Computed values

Compound	Method	Work of separation W$_{sep}$ [J/m²]	Smallest cross-interface atomic separation [Å]	Work function of the film minus that of the substrate [eV]
P6/mmm LaCu2(10-11) on I4/mmm TiAl3(001)	r²SCAN+rVV10	2.62	2.46	-1.12